DFT results

r²SCAN gives FeCoAs (P-62m, hexagonal) a maximum local magnetic moment of 2.81 μ_B, a μ0M of 0.00 T, an abs(P(EF)) of 0.00 % and a lowest energy among non-FM spin configurations, referenced to FM of -7 meV per magnetic atom.

r²SCAN gives the Bi2Sc6N3S2(0001) surface (P-3m1, trigonal) a vacuum work function of 4.43 eV.